Relaxed structures from a DFT study of these cases:
- an O vacancy with added S near the interface of amorphous HfO2 on amorphous In2O3
- an O vacancy near the interface of amorphous HfO2 on amorphous In2O3

They can include metastable forms and reference structures, such as a clean host or a free molecule. Learned potentials proposed many of the starting structures, and made any amorphous part.

A periodic cell (Hf40In52O157S, charge +1, net moment 1 μB), relaxed in HSE06:
250
Lattice="11 0 0 0 11 0 0 0 26.2338" pbc="T T T"
O 10.868 9.485 0.03
Hf 7.72 8.12 0.238
O 9.522 7.155 0.291
O 5.796 9.434 0.302
O 0.003 4.527 0.387
Hf 5.599 5.471 0.354
In 1.807 5.655 0.504
O 3.901 6.421 0.534
In 9.833 0.225 0.617
O 1.048 0.819 0.582
O 7.731 0.851 0.739
O 2.716 3.645 0.996
O 2.741 9.653 1.119
In 5.726 0.31 1.406
In 0.759 2.883 1.424
In 4.25 8.274 1.377
O 3.777 1.242 1.609
O 6.56 7.093 1.656
O 8.634 9.309 1.711
O 9.912 1.94 1.914
In 10.709 8.275 1.904
In 7.935 2.782 2.026
O 5.574 4.574 2.126
O 1.47 7.139 2.059
In 2.108 0.11 2.461
O 6.1 1.98 2.653
In 4.197 3.034 2.697
O 0.963 4.652 2.905
O 8.243 4.585 3.141
O 0.222 10.088 3.081
O 1.342 1.885 3.302
O 5.636 10.146 3.258
In 6.527 5.888 3.449
O 4.215 7.514 3.355
In 7.477 9.125 3.376
In 10.153 5.294 3.634
In 2.36 6.375 3.747
O 10.012 7.387 3.759
In 10.293 1.386 3.941
O 8.252 1.878 4.077
O 3.466 4.471 4.16
O 7.173 7.509 4.538
O 2.659 10.484 4.526
In 6.314 0.889 4.563
In 1.573 3.531 4.644
O 4.306 1.967 4.65
O 10.42 3.365 4.829
In 4.206 9 4.847
In 0.772 9.48 5.03
O 7.846 10.356 4.983
O 2.23 7.946 5.272
In 8.206 3.543 5.357
O 6.334 4.964 5.394
O 1.227 5.507 5.531
O 10.71 0.372 5.69
O 9.158 5.401 5.662
In 8.94 7.424 5.714
In 4.737 3.663 5.819
In 3.172 0.81 6.134
O 6.652 2.361 6.186
O 5.075 10.702 6.188
O 1.808 2.463 6.418
O 10.326 8.812 6.466
O 4.655 7.926 6.63
In 9 10.489 6.648
In 10.714 4.734 6.906
In 2.513 6.604 6.952
In 5.956 6.277 7.081
O 4.116 5.176 7.213
O 7.535 7.719 7.301
O 9.644 2.918 7.419
In 0.332 1.456 7.526
O 4.19 2.321 7.491
O 1.878 10.83 7.632
In 5.947 1.245 7.782
In 5.73 9.271 7.891
O 7.395 10.7 8.006
O 1.465 4.849 8.104
O 10.037 6.292 8.174
O 10.129 10.963 8.425
O 1.583 7.536 8.511
In 2.87 3.487 8.569
O 7.215 5.001 8.606
In 0.349 9.147 8.646
O 4.652 10.861 8.99
In 8.325 6.905 9.113
O 5.86 7.498 9.125
In 8.614 3.302 9.206
O 1.422 2.059 9.37
O 6.607 2.232 9.539
In 2.595 0.229 9.643
In 0.561 5.91 9.649
O 9.481 8.701 9.706
O 10.165 4.314 10.025
In 8.647 10.707 9.971
In 5.957 4.215 10.069
O 4.004 4.118 10.188
O 1.397 9.777 10.459
O 9.223 1.746 10.627
S 3.915 7.305 10.598
O 6.741 9.954 10.567
In 5.522 0.645 10.81
In 0.225 2.867 11.05
In 6.126 8.099 11.245
O 3.588 1.131 11.288
O 1.499 4.588 11.275
O 7.906 6.984 11.253
O 0.343 7.106 11.304
O 7.458 4.2 11.452
In 9.646 8.213 11.827
In 3.381 5.246 11.953
In 1.913 8.434 12.047
O 8.977 10.218 12.078
In 8.12 2.435 12.365
O 6.615 1.034 12.466
O 0.911 1.757 12.713
O 10.008 3.991 12.932
In 3.04 2.237 12.995
In 0.397 5.613 12.986
O 4.417 3.802 13.05
In 8.229 5.385 13.061
O 2.275 6.551 13.185
O 5.927 8.746 13.179
O 0.205 9.011 13.287
O 3.238 9.243 13.434
In 7.24 10.292 13.415
O 9.63 6.883 13.48
In 10.317 10.854 13.578
O 9.274 1.629 13.947
O 7.202 3.42 14.112
O 1.606 3.993 14.112
O 4.442 6.144 14.365
Hf 0.12 2.741 14.545
O 3.681 1.109 14.592
O 7.038 5.898 14.654
Hf 4.548 8.196 14.715
O 8.846 9.482 14.702
Hf 5.443 4.404 14.828
In 2.299 10.509 14.765
O 0.555 0.633 15.093
O 6.944 0.429 15.201
O 0.579 6.295 15.154
Hf 10.501 7.986 15.226
Hf 2.505 5.642 15.374
Hf 7.976 2.278 15.646
O 9.653 3.684 15.631
O 1.232 8.935 15.661
O 3.612 3.949 15.849
O 6.234 8.459 15.759
O 3.901 9.85 16.043
Hf 4.949 0.702 16.215
O 3.314 7.329 16.229
O 5.951 2.664 16.29
O 9.197 6.626 16.357
O 0.919 2.564 16.527
Hf 7.149 6.876 16.486
O 9.211 0.895 16.572
Hf 8.136 10.146 16.566
O 5.731 5.386 16.729
O 10.058 9.363 16.938
Hf 9.421 4.806 17.271
O 1.892 5.174 17.342
Hf 0.157 0.893 17.392
Hf 2.266 8.617 17.363
O 8.081 3.287 17.496
O 6.267 10.768 17.49
O 3.698 1.23 17.63
Hf 2.599 3.268 17.589
O 7.808 8.436 17.78
O 1.535 10.5 17.854
Hf 6.278 4.027 18.03
O 0.69 7.562 18.109
O 7.664 5.651 18.28
O 4.414 3.513 18.541
O 10.674 4.512 18.731
O 8.501 10.436 18.812
O 1.527 1.776 18.891
Hf 9.954 8.652 18.858
O 10.122 1.599 19.042
Hf 6.587 9.713 19.135
O 3.195 9.118 19.152
Hf 1.253 5.888 19.32
Hf 2.948 0.226 19.359
O 5.846 7.881 19.376
O 2.156 3.967 19.621
O 3.164 6.36 19.586
O 9.03 7.254 19.93
O 4.976 10.742 19.936
Hf 0.266 2.989 20.119
O 6.138 4.493 20.108
Hf 7.141 6.436 20.242
O 10.506 9.955 20.272
Hf 8.974 0.631 20.436
Hf 4.1 3.698 20.514
Hf 4.036 7.766 20.504
O 7.225 1.822 20.616
O 0.475 7.484 20.603
O 3.687 1.734 20.773
O 7.214 10.259 21.063
O 0.294 4.947 21.155
O 1.94 10.785 21.193
O 9.619 2.495 21.343
O 8.442 5.154 21.288
O 5.467 6.718 21.505
Hf 5.649 0.798 21.55
Hf 0.851 9.133 21.738
Hf 7.446 3.521 21.844
Hf 9.912 6.552 21.832
O 1.126 2.505 21.968
O 3.21 4.727 21.984
O 7.803 7.588 22.04
O 2.773 8.125 22.032
O 5.383 2.867 22.157
O 9.327 0.136 22.386
O 10.014 8.533 22.649
O 4.269 10.962 22.743
Hf 2.487 1.091 22.807
Hf 8.056 9.565 22.895
Hf 1.329 4.466 22.987
O 0.702 6.491 23.147
O 6.449 4.821 23.183
Hf 10.242 1.794 23.281
Hf 6.429 6.841 23.385
O 6.79 0.339 23.527
O 8.215 2.794 23.524
Hf 4.437 4.401 23.623
O 6.153 8.869 23.635
O 0.828 0.613 23.795
O 3.021 2.822 23.823
O 1.142 9.049 23.834
O 9.298 6.258 23.923
O 4.523 6.45 23.949
O 10.777 3.658 23.977
Hf 2.601 7.323 23.986
O 2.488 5.227 24.502
Hf 5.013 10.313 24.542
Hf 10.468 7.872 24.694
O 8.572 8.996 24.813
O 3.137 0.441 24.88
O 3.507 8.926 24.917
O 9.372 1.129 25.023
Hf 7.444 1.756 25.096
In 9.428 4.698 25.307
O 6.865 6.57 25.41
O 5 3.882 25.512
O 5.496 1.109 25.61
O 1.268 7.346 25.592
Hf 1.77 10.108 25.558
In 3.569 2.237 25.883
O 7.867 3.581 26.206

A periodic cell (Hf40In52O158), relaxed in r2SCAN:
250
Lattice="11 0 0 0 11 0 0 0 26.2338" pbc="T T T"
O 10.843 9.479 0.031
Hf 5.523 5.483 0.258
O 9.501 7.122 0.267
Hf 7.698 8.103 0.258
O 5.799 9.443 0.273
O 10.977 4.511 0.406
O 3.818 6.412 0.488
O 1.027 0.85 0.582
In 1.766 5.649 0.557
In 9.845 0.245 0.668
O 7.738 0.819 0.773
O 2.701 3.638 1.014
O 2.707 9.676 1.094
In 4.223 8.272 1.326
In 5.739 0.29 1.446
In 0.73 2.89 1.478
O 3.785 1.246 1.638
O 6.399 7.116 1.553
O 8.615 9.204 1.799
O 9.866 1.95 2.014
In 7.905 2.858 2.021
O 5.604 4.54 2.01
In 10.693 8.31 1.954
O 1.435 7.176 2.053
In 2.085 0.144 2.454
O 8.365 4.818 2.633
O 6.098 1.998 2.685
In 4.201 3.077 2.692
O 0.982 4.684 2.954
O 0.186 10.157 3.096
In 6.652 5.87 3.268
O 4.106 7.608 3.309
O 1.317 1.911 3.351
O 5.693 10.222 3.365
In 10.108 5.255 3.611
In 7.579 9.218 3.582
In 2.302 6.495 3.803
O 10.16 7.405 3.887
In 10.21 1.461 4.072
O 3.52 4.566 4.148
O 8.203 2.2 4.212
O 7.011 7.506 4.477
O 2.684 10.63 4.522
In 6.317 1.036 4.622
In 1.682 3.542 4.664
O 4.291 2.071 4.811
In 4.203 9.075 4.795
O 10.557 3.406 5.009
In 0.837 9.703 5.08
O 7.911 10.599 5.07
O 6.43 4.955 5.234
O 2.246 8.073 5.362
O 9.085 5.401 5.533
O 1.365 5.577 5.63
O 10.642 0.466 5.819
In 8.229 3.536 5.81
In 4.768 3.878 5.823
In 9.755 7.286 5.987
In 3.131 0.881 6.254
O 4.907 10.638 6.321
O 6.475 2.467 6.361
In 6.569 6.724 6.389
O 4.708 7.758 6.532
O 1.872 2.626 6.612
O 10.665 9 6.671
In 10.926 4.569 6.909
In 8.816 10.231 6.898
In 2.659 6.663 7.041
O 8.071 8.077 7.054
O 4.191 5.039 7.506
O 9.543 3.062 7.606
In 0.196 1.476 7.668
O 1.804 10.915 7.72
O 10.113 6.264 7.853
In 5.988 1.279 7.951
In 5.243 9.284 7.959
O 3.973 1.645 8.247
O 7.092 10.537 8.195
O 1.524 4.969 8.303
O 7.337 5.315 8.444
O 9.859 0.03 8.604
In 0.568 9.407 8.632
In 2.898 3.478 8.673
O 1.919 7.711 8.717
In 8.373 7.18 9.021
O 6.142 7.65 8.989
In 5.418 5.67 9.343
O 1.327 2.158 9.449
In 8.512 3.764 9.417
O 6.949 2.16 9.534
In 0.464 6.298 9.553
O 10.148 8.2 9.626
O 4.133 9.633 9.74
In 2.8 0.408 9.753
In 8.285 0.408 10.12
O 4.376 4.052 10.169
O 10.177 4.798 10.324
O 1.403 10.011 10.535
O 9.305 2.231 10.779
O 4.208 6.959 10.919
In 5.807 8.604 10.907
O 6.595 10.48 11.003
In 0.271 3.026 11.096
O 7.957 7.718 11.065
In 2.631 8.412 11.096
In 5.526 2.408 11.215
O 3.659 1.478 11.33
O 7.096 4.192 11.277
O 0.914 7.138 11.481
O 6.372 5.443 11.565
O 1.831 4.447 11.671
In 10.054 8.462 11.688
O 9.139 10.405 11.856
In 3.771 5.194 11.98
O 6.92 1.575 12.473
In 8.374 3.039 12.641
O 0.821 1.649 12.751
In 0.327 5.615 12.848
In 7.515 6.827 12.911
O 10.268 3.86 13.013
O 6.083 8.53 13.046
In 2.856 2.312 13.102
O 4.621 3.523 13.061
In 7.196 10.532 13.054
O 3.319 8.82 13.195
O 9.584 7.013 13.263
In 10.384 0.059 13.368
O 0.265 9.183 13.373
O 3.918 5.951 14.02
O 9.24 1.664 14.062
O 1.66 3.861 14.279
O 7.269 3.666 14.392
In 2.211 10.194 14.398
O 3.548 0.893 14.473
O 8.763 9.418 14.536
O 6.418 6.22 14.565
Hf 4.628 7.994 14.605
Hf 0.125 2.646 14.659
Hf 5.403 4.31 14.845
O 0.72 6.382 14.77
O 6.84 0.348 15.051
O 0.544 0.526 15.134
Hf 10.458 8.086 15.05
Hf 2.407 5.473 15.497
Hf 7.919 2.167 15.679
O 9.688 3.583 15.745
O 6.293 8.498 15.739
O 1.246 8.818 15.656
O 3.873 9.659 15.825
O 3.619 3.828 15.912
Hf 4.846 0.543 16.082
O 9.071 6.473 16.162
O 3.417 7.143 16.21
O 5.877 2.541 16.26
Hf 8.02 9.992 16.377
Hf 7.099 6.842 16.52
O 9.114 0.747 16.569
O 0.901 2.438 16.62
O 5.715 5.292 16.72
O 9.985 9.233 16.813
Hf 0.107 0.719 17.336
Hf 9.343 4.732 17.299
Hf 2.312 8.505 17.296
O 1.791 5.038 17.356
O 6.205 10.682 17.405
O 3.612 1.071 17.544
O 8.029 3.179 17.543
Hf 2.582 3.083 17.634
O 7.789 8.35 17.749
O 1.442 10.321 17.912
Hf 6.232 3.921 18.032
O 0.706 7.462 18.069
O 7.618 5.59 18.278
O 4.407 3.318 18.562
O 10.618 4.449 18.749
Hf 9.943 8.601 18.798
O 8.486 10.337 18.793
O 1.518 1.637 18.933
O 10.098 1.512 19.005
O 3.231 9.016 19.1
Hf 6.566 9.669 19.078
Hf 1.219 5.81 19.335
Hf 2.913 0.112 19.351
O 5.838 7.822 19.351
O 2.131 3.865 19.61
O 3.156 6.251 19.56
O 9.043 7.192 19.876
O 4.959 10.704 19.893
Hf 0.235 2.896 20.095
O 6.1 4.438 20.093
Hf 7.127 6.382 20.229
O 10.485 9.873 20.252
Hf 8.95 0.556 20.402
Hf 4.078 3.611 20.524
Hf 4.022 7.668 20.488
O 7.196 1.757 20.573
O 0.487 7.408 20.593
O 3.643 1.652 20.792
O 7.178 10.196 21.04
O 0.283 4.882 21.149
O 1.93 10.689 21.187
O 9.583 2.447 21.311
O 8.433 5.095 21.262
Hf 5.624 0.726 21.533
O 5.457 6.65 21.502
Hf 0.836 9.057 21.726
Hf 7.444 3.447 21.811
Hf 9.9 6.494 21.819
O 1.08 2.427 21.965
O 3.188 4.679 21.964
O 7.796 7.541 21.993
O 2.775 8.034 22.03
O 5.365 2.8 22.14
O 9.31 0.086 22.365
O 9.996 8.488 22.633
O 4.247 10.886 22.731
Hf 2.471 1.029 22.801
Hf 8.03 9.521 22.876
Hf 1.303 4.408 22.991
O 0.663 6.434 23.149
O 6.451 4.752 23.16
Hf 10.22 1.748 23.271
Hf 6.471 6.774 23.38
O 6.768 0.268 23.513
O 8.186 2.69 23.478
Hf 4.43 4.345 23.596
O 6.129 8.797 23.62
O 0.811 0.558 23.812
O 2.989 2.773 23.8
O 1.139 9 23.818
O 9.236 6.237 23.887
O 10.729 3.628 23.973
O 4.559 6.381 23.998
Hf 2.601 7.266 24.002
O 2.477 5.182 24.481
Hf 5.016 10.27 24.545
Hf 10.439 7.842 24.688
O 8.538 8.966 24.804
O 3.134 0.402 24.872
O 3.498 8.874 24.93
O 9.371 1.078 25.026
Hf 7.44 1.707 25.1
In 9.39 4.72 25.34
O 6.911 6.513 25.394
O 4.964 3.829 25.481
Hf 1.741 10.083 25.534
O 5.495 1.075 25.616
O 1.236 7.308 25.58
In 3.541 2.204 25.892
O 7.849 3.511 26.133

A periodic cell (Hf40In52O157S, charge +1, net moment 1 μB), relaxed in r2SCAN:
250
Lattice="11 0 0 0 11 0 0 0 26.2338" pbc="T T T"
O 10.879 9.498 0.014
O 9.522 7.15 0.246
Hf 7.715 8.168 0.202
O 5.847 9.475 0.245
Hf 5.592 5.478 0.33
O 0.002 4.592 0.418
In 1.821 5.715 0.543
O 3.911 6.458 0.533
In 9.837 0.245 0.607
O 1.073 0.823 0.571
O 7.73 0.889 0.736
O 2.726 3.688 0.991
O 2.807 9.655 1.12
In 5.73 0.34 1.381
In 0.773 2.918 1.419
In 4.351 8.292 1.435
O 3.779 1.264 1.585
O 6.526 7.209 1.671
O 8.666 9.34 1.666
O 9.918 1.988 1.872
In 10.709 8.312 1.898
In 7.931 2.838 2.034
O 5.574 4.596 2.101
O 1.488 7.221 2.084
In 2.131 0.129 2.449
O 6.093 2.008 2.642
In 4.181 3.051 2.694
O 1.01 4.722 2.913
O 8.237 4.664 3.086
O 0.201 10.161 3.077
O 5.617 10.113 3.191
O 1.379 1.924 3.29
In 7.471 9.091 3.314
O 4.256 7.443 3.397
In 6.474 5.905 3.459
In 10.148 5.305 3.619
O 9.974 7.423 3.728
In 2.354 6.391 3.778
In 10.3 1.37 3.885
O 8.257 1.903 4.059
O 3.495 4.462 4.184
In 6.34 0.88 4.528
O 7.116 7.529 4.54
O 2.686 10.492 4.481
O 4.332 1.928 4.634
In 1.562 3.564 4.67
O 10.416 3.365 4.751
In 4.229 8.975 4.856
O 7.869 10.343 4.928
In 0.797 9.535 5.041
O 2.237 7.987 5.286
In 8.281 3.524 5.444
O 6.397 4.926 5.394
O 1.252 5.541 5.571
O 10.711 0.415 5.677
O 9.218 5.432 5.681
In 8.931 7.46 5.659
In 4.792 3.624 5.808
In 3.185 0.808 6.098
O 6.686 2.309 6.186
O 5.105 10.613 6.152
O 1.832 2.519 6.452
O 10.349 8.826 6.463
O 4.616 7.809 6.641
In 8.993 10.507 6.623
In 10.744 4.868 7.018
In 2.603 6.654 6.99
In 6.012 6.218 7.114
O 4.161 5.096 7.234
O 7.557 7.764 7.217
O 9.637 3.001 7.396
In 0.321 1.501 7.514
O 4.205 2.23 7.47
O 1.865 10.822 7.532
In 5.979 1.2 7.783
In 5.78 9.195 7.828
O 7.417 10.653 8.049
O 1.555 4.971 8.144
O 10.074 6.415 8.294
O 10.12 10.986 8.384
In 2.932 3.524 8.49
O 7.258 5.011 8.528
O 1.685 7.629 8.58
In 0.303 9.144 8.568
O 4.673 10.767 8.975
In 8.234 7.009 9.12
O 5.96 7.582 9.178
O 1.494 2.081 9.339
In 8.719 3.346 9.289
In 2.63 0.24 9.513
O 6.591 2.187 9.535
In 0.661 6.016 9.717
O 9.494 8.739 9.768
O 10.458 4.256 9.911
In 8.635 10.687 9.981
In 6.045 4.262 10.082
O 4.035 4.111 10.157
O 1.306 9.915 10.375
O 9.362 1.657 10.607
In 5.543 0.688 10.766
O 6.688 9.922 10.774
In 0.351 2.843 11.065
In 5.418 8.24 11.101
O 7.828 3.963 11.179
O 8.245 6.726 11.222
O 3.575 1.011 11.264
O 3.462 7.383 11.271
O 1.639 4.711 11.48
O 0.432 7.127 11.456
In 3.584 5.352 11.859
S 6.091 6.021 11.926
In 9.625 8.194 11.892
In 1.889 8.631 11.889
O 8.92 10.223 12.135
In 8.178 2.303 12.309
O 6.53 1.093 12.506
O 1.022 1.843 12.779
In 3.129 2.182 12.919
O 10.072 3.943 12.919
In 0.396 5.582 13.01
O 4.389 3.776 13.1
In 8.277 5.268 13.076
O 5.654 8.83 13.154
O 0.183 9.055 13.296
In 7.103 10.24 13.308
O 3.045 9.118 13.532
O 9.628 6.846 13.58
In 10.211 10.83 13.673
O 9.287 1.662 13.966
O 7.207 3.451 14.004
O 1.516 4.149 14.301
O 4.138 6.147 14.26
O 3.675 1.07 14.567
Hf 0.138 2.752 14.589
Hf 5.428 4.412 14.8
O 7.095 5.828 14.778
O 0.952 6.621 14.755
Hf 4.465 8.206 14.757
O 8.832 9.416 14.756
In 2.24 10.524 14.797
O 0.507 0.635 15.122
O 6.935 0.437 15.157
Hf 10.516 8.018 15.209
Hf 7.95 2.324 15.596
O 9.643 3.739 15.625
Hf 2.512 5.588 15.582
O 6.202 8.427 15.737
O 1.2 8.976 15.761
O 3.61 3.898 15.914
O 3.883 9.858 16.051
Hf 4.929 0.713 16.183
O 5.92 2.728 16.186
O 9.343 6.651 16.392
O 3.344 7.309 16.369
Hf 7.17 6.897 16.483
O 9.155 0.972 16.557
O 0.88 2.523 16.578
Hf 8.113 10.211 16.559
O 5.638 5.474 16.727
O 10.115 9.626 17.013
Hf 9.393 4.805 17.308
Hf 0.093 0.81 17.414
O 1.771 5.135 17.389
Hf 2.262 8.62 17.428
O 8.012 3.31 17.471
O 6.228 10.764 17.456
O 3.678 1.256 17.608
Hf 2.564 3.181 17.646
O 7.88 8.472 17.742
O 1.581 10.517 17.892
Hf 6.218 4.089 17.997
O 0.659 7.57 18.128
O 7.648 5.686 18.25
O 4.395 3.505 18.554
O 10.621 4.509 18.784
Hf 9.928 8.685 18.829
O 8.431 10.501 18.819
O 1.505 1.753 18.938
O 10.093 1.607 19.044
Hf 6.553 9.747 19.135
O 3.205 9.123 19.213
Hf 2.941 0.234 19.389
Hf 1.213 5.888 19.382
O 5.853 7.895 19.356
O 2.132 3.959 19.643
O 3.147 6.343 19.573
O 9.049 7.251 19.907
O 4.978 10.816 19.903
Hf 0.245 2.985 20.139
O 6.127 4.529 20.081
Hf 7.146 6.458 20.231
O 10.485 9.959 20.255
Hf 8.936 0.663 20.439
Hf 4.091 3.724 20.529
Hf 4.036 7.732 20.517
O 7.204 1.848 20.605
O 0.504 7.479 20.643
O 3.66 1.765 20.797
O 7.179 10.275 21.068
O 0.29 4.963 21.183
O 1.926 10.802 21.197
O 9.584 2.539 21.343
O 8.438 5.175 21.282
O 5.486 6.717 21.512
Hf 5.632 0.83 21.559
Hf 0.852 9.15 21.738
Hf 7.455 3.536 21.835
Hf 9.9 6.575 21.839
O 1.093 2.519 21.993
O 3.197 4.769 21.989
O 7.808 7.627 22.003
O 2.784 8.112 22.039
O 5.375 2.899 22.155
O 9.319 0.167 22.38
O 10.018 8.567 22.64
O 4.254 10.955 22.724
Hf 2.467 1.099 22.826
Hf 8.053 9.595 22.884
Hf 1.316 4.482 23.026
O 6.465 4.824 23.194
O 0.655 6.498 23.211
Hf 10.23 1.829 23.289
Hf 6.493 6.839 23.39
O 6.78 0.362 23.511
O 8.203 2.807 23.513
Hf 4.445 4.427 23.617
O 6.171 8.867 23.64
O 0.803 0.633 23.804
O 3 2.849 23.818
O 1.166 9.072 23.818
O 9.213 6.313 23.889
O 10.75 3.7 24.009
O 4.566 6.464 23.964
Hf 2.634 7.34 23.998
O 2.5 5.257 24.518
Hf 5.029 10.328 24.529
Hf 10.483 7.899 24.68
O 8.592 9.046 24.802
O 3.131 0.442 24.865
O 3.541 8.931 24.904
O 9.359 1.157 25.02
Hf 7.433 1.804 25.102
In 9.407 4.801 25.353
O 6.894 6.575 25.427
O 4.993 3.893 25.502
O 5.487 1.144 25.584
O 1.3 7.414 25.606
Hf 1.8 10.083 25.579
In 3.548 2.251 25.874
O 7.836 3.632 26.195

A periodic cell (Hf40In52O157S, charge +2), relaxed in r2SCAN:
250
Lattice="11 0 0 0 11 0 0 0 26.2338" pbc="T T T"
O 10.93 9.509 0.032
Hf 5.373 5.526 0.136
Hf 7.746 8.236 0.221
O 5.874 9.516 0.242
O 9.541 7.197 0.285
O 10.991 4.61 0.441
O 1.124 0.873 0.541
In 9.844 0.228 0.622
O 3.81 6.587 0.637
O 7.74 0.894 0.758
In 1.748 5.78 0.756
O 2.746 3.749 0.983
O 2.844 9.725 1.125
In 5.733 0.406 1.369
In 0.797 2.918 1.36
In 4.399 8.396 1.534
O 3.805 1.347 1.587
O 8.704 9.401 1.695
O 9.951 1.985 1.847
O 5.583 4.709 1.937
O 6.583 7.516 1.861
In 7.977 2.849 1.97
In 10.682 8.398 1.952
O 1.465 7.369 2.201
In 2.154 0.204 2.429
O 6.112 2.107 2.632
In 4.213 3.186 2.657
O 8.409 4.757 2.779
O 1.097 4.836 2.892
O 0.206 10.261 3.089
In 6.713 5.88 3.232
O 5.583 10.192 3.17
O 1.396 2.008 3.269
In 7.397 9.077 3.308
O 4.241 7.626 3.514
In 10.21 5.336 3.596
O 9.974 7.455 3.775
In 10.327 1.428 3.862
In 2.4 6.531 3.853
O 8.291 2.018 4.052
O 3.541 4.624 4.208
In 6.342 0.977 4.481
O 2.642 10.627 4.49
O 4.259 2.114 4.589
In 1.648 3.638 4.641
O 7.179 7.457 4.605
O 10.505 3.428 4.75
O 7.88 10.408 4.814
In 4.209 9.204 4.908
In 0.815 9.638 5.048
O 6.474 4.888 5.139
O 2.26 8.106 5.397
In 8.349 3.5 5.54
O 1.301 5.607 5.605
O 10.671 0.471 5.668
O 9.235 5.424 5.655
In 9.091 7.458 5.736
In 4.86 3.721 5.803
O 5.068 10.898 6.016
In 3.172 0.959 6.082
O 6.683 2.373 6.191
In 6.116 6.633 6.298
O 1.788 2.599 6.507
O 10.413 8.9 6.483
In 8.961 10.5 6.554
O 4.694 8.127 6.713
In 10.773 4.835 7.002
In 2.598 6.736 7.034
O 4.453 5.415 7.151
O 7.627 7.715 7.271
O 9.608 3.017 7.4
In 0.238 1.504 7.499
O 4.267 2.406 7.477
O 1.829 10.897 7.531
In 5.958 1.113 7.681
O 7.361 10.482 7.854
O 1.603 4.984 8.146
O 10.181 6.505 8.178
In 5.806 9.128 8.249
O 10.036 0.032 8.387
In 2.749 3.35 8.523
O 7.401 4.958 8.498
In 0.285 9.148 8.573
O 1.748 7.659 8.675
O 4.593 10.841 8.903
In 5.445 5.257 9.103
In 8.339 6.901 9.115
In 8.456 3.286 9.281
O 5.921 7.29 9.291
O 7.033 1.584 9.423
O 1.338 2.037 9.396
In 2.575 0.21 9.528
In 0.651 5.99 9.706
O 9.507 8.767 9.69
O 10.208 4.372 9.869
In 8.496 10.798 9.888
O 3.944 4.22 9.968
O 6.558 9.745 10.406
O 1.361 9.826 10.442
In 5.558 0.631 10.745
O 9.318 1.826 10.763
In 0.152 2.932 11.034
O 6.88 3.571 11.05
O 3.576 1.029 11.214
O 8.049 7.123 11.284
In 5.928 7.898 11.297
O 3.823 7.15 11.394
O 1.539 4.619 11.474
O 0.537 7.104 11.461
S 6.238 4.957 11.661
In 9.777 8.311 11.785
In 2.149 8.453 11.806
In 3.582 5.117 11.898
O 8.937 10.258 12.026
O 6.638 0.894 12.447
In 8.073 2.438 12.427
O 0.825 1.779 12.743
O 9.67 4.159 12.733
In 2.98 1.986 12.952
In 0.291 5.527 13.023
In 8.164 5.677 13.075
O 4.182 3.58 13.204
O 5.918 8.604 13.225
In 10.454 0.045 13.267
O 0.3 9.164 13.28
In 7.26 10.172 13.438
O 9.68 7.009 13.513
O 3.182 9.002 13.506
O 9.276 1.65 13.987
O 7.084 3.358 14.113
O 4.098 6.017 14.226
O 1.36 4.059 14.289
O 3.625 0.908 14.573
Hf 0.086 2.633 14.746
O 6.909 5.919 14.682
O 0.908 6.573 14.729
Hf 5.342 4.304 14.813
Hf 4.518 8.057 14.778
O 8.81 9.372 14.775
In 2.212 10.334 14.776
O 0.517 0.539 15.101
O 6.919 0.386 15.201
Hf 10.497 8.079 15.182
O 9.617 3.698 15.647
Hf 2.437 5.515 15.573
Hf 7.912 2.252 15.657
O 6.18 8.391 15.838
O 1.23 8.852 15.811
O 3.543 3.818 15.92
O 3.866 9.723 16.074
Hf 4.898 0.599 16.208
O 5.883 2.619 16.282
O 9.305 6.588 16.323
O 3.356 7.182 16.354
Hf 7.178 6.842 16.496
O 9.164 0.914 16.586
O 0.852 2.42 16.631
Hf 8.121 10.152 16.584
O 5.67 5.365 16.702
O 10.125 9.549 17.016
Hf 9.391 4.77 17.338
Hf 0.092 0.677 17.449
O 1.728 5.056 17.386
O 8.026 3.258 17.505
Hf 2.319 8.515 17.473
O 6.221 10.685 17.478
O 3.652 1.169 17.619
Hf 2.558 3.101 17.67
O 7.888 8.395 17.77
O 1.586 10.391 17.939
Hf 6.219 4.011 18.013
O 0.676 7.498 18.176
O 7.645 5.636 18.259
O 4.385 3.438 18.553
O 10.61 4.444 18.813
O 8.439 10.425 18.828
Hf 9.941 8.606 18.851
O 1.51 1.658 18.962
O 10.107 1.516 19.055
Hf 6.555 9.668 19.152
O 3.236 9.025 19.27
Hf 2.946 0.143 19.417
Hf 1.212 5.819 19.413
O 5.855 7.817 19.427
O 2.128 3.883 19.644
O 3.154 6.272 19.581
O 9.076 7.159 19.916
O 4.99 10.764 19.902
Hf 0.248 2.907 20.148
O 6.122 4.478 20.092
Hf 7.151 6.393 20.267
O 10.493 9.874 20.272
Hf 8.936 0.597 20.445
Hf 4.089 3.647 20.525
O 7.208 1.784 20.594
Hf 4.048 7.621 20.591
O 0.528 7.402 20.702
O 3.652 1.692 20.818
O 7.187 10.212 21.074
O 0.305 4.901 21.205
O 1.938 10.715 21.22
O 9.586 2.477 21.336
O 8.443 5.115 21.315
Hf 5.642 0.761 21.562
O 5.509 6.635 21.625
Hf 7.471 3.462 21.832
Hf 0.863 9.076 21.777
Hf 9.902 6.519 21.871
O 1.086 2.444 22.005
O 3.211 4.726 21.961
O 7.831 7.582 21.998
O 5.383 2.844 22.148
O 2.796 7.988 22.117
O 9.339 0.105 22.378
O 10.03 8.512 22.672
O 4.269 10.871 22.715
Hf 2.493 1.039 22.823
Hf 8.065 9.544 22.891
Hf 1.32 4.427 23.045
O 6.513 4.736 23.242
Hf 10.251 1.758 23.288
O 0.553 6.402 23.305
O 6.787 0.284 23.491
O 8.229 2.706 23.48
Hf 6.647 6.738 23.474
Hf 4.462 4.372 23.568
O 6.227 8.768 23.706
O 0.833 0.55 23.814
O 2.988 2.813 23.798
O 9.059 6.298 23.92
O 1.189 8.987 23.86
O 10.754 3.633 24.03
Hf 2.67 7.286 24.096
O 4.7 6.35 24.203
O 2.554 5.224 24.458
Hf 5.069 10.278 24.536
Hf 10.494 7.869 24.725
O 3.173 0.42 24.846
O 8.64 9.067 24.824
O 3.565 8.902 24.934
O 9.378 1.078 25.014
Hf 7.458 1.753 25.089
In 9.415 4.759 25.343
O 4.964 3.819 25.46
O 5.508 1.121 25.556
O 6.908 6.574 25.591
Hf 1.827 10.089 25.569
O 1.3 7.344 25.652
In 3.529 2.235 25.863
O 7.897 3.538 26.122
